DFT results

When monoclinic ZrMnAu6 [C2/m] is calculated with DFT-r2SCAN, the electronic DOS at the Fermi energy is 0.36 per eV per atom.
When cubic HoCu3Mn4O12 [Im-3] is calculated with r2SCAN+U, the electronic DOS at the Fermi energy is 0.14 per eV per atom.
When tetragonal Sr2MnZn3Ge4 [P-4m2] is calculated with DFT-r2SCAN, the electronic DOS at the Fermi energy is 0.15 per eV per atom.
We ran DFT-r2SCAN on rhombohedral ordered CaGa0.5Al1.5 [R-3m] and found that its electronic DOS at the Fermi energy is 0.41 per eV per atom.
When orthorhombic Ba2AgAs3 [Fmmm] is calculated with r2SCAN+rVV10, the electronic DOS at the Fermi energy is 0.28 per eV per atom.
We ran DFT-r2SCAN on tetragonal VCoNi2 [P4/mmm] and found that its electronic DOS at the Fermi energy is 0.60 per eV per atom.
We ran DFT-r2SCAN on Sc4O3N [Pm-3m] and found that its electronic DOS at the Fermi energy is 0.33 per eV per atom.
We ran DFT-r2SCAN on VMoGaC [P-6m2] and found that its electronic DOS at the Fermi energy is 0.45 per eV per atom.
We ran DFT-r2SCAN on orthorhombic LaPd4Cu [Cmmm] and found that its electronic DOS at the Fermi energy is 0.41 per eV per atom.
We ran DFT-r2SCAN on Pd5Cu [C2/m] and found that its electronic DOS at the Fermi energy is 1.17 per eV per atom.
We ran DFT-r2SCAN on triclinic Pd13Ga2 [P-1] and found that its electronic DOS at the Fermi energy is 1.12 per eV per atom.
When monoclinic ordered ScGe0.5Si0.5 [P2_1/m] is calculated with DFT-r2SCAN, the electronic DOS at the Fermi energy is 0.46 per eV per atom.